formula, case, functional, remark, "ΔG (700 K, 1 bar) [kJ mol⁻¹]"
gas-phase reaction Ir(iPr-amd)3 + H2O → Ir(OH)(iPr-amd)2 + HiPr-amd, "iPr-amd: N,N'-diisopropylacetamidinato", ωB97M-V//PBE0-D3(BJ), not checked against measurements, 62
the gas-phase reaction Ta(GeH3)Cl4 → TaCl4 + GeH3, -, ωB97M-V//PBE0-D3(BJ), not checked against measurements, 49
gas-phase reaction MoI4 + NH3 → MoI3(NH2) + HI, -, ωB97M-V//PBE0-D3(BJ), not checked against measurements, 29
gas-phase reaction W(SiMe3)Cl5 → WCl5 + SiMe3, -, ωB97M-V//PBE0-D3(BJ), not checked against measurements; spin-orbit coupling is treated only roughly, 16
the gas-phase reaction ScCl3(py) → ScCl3 + pyridine, py: pyridine, ωB97M-V//PBE0-D3(BJ), not checked against measurements, 54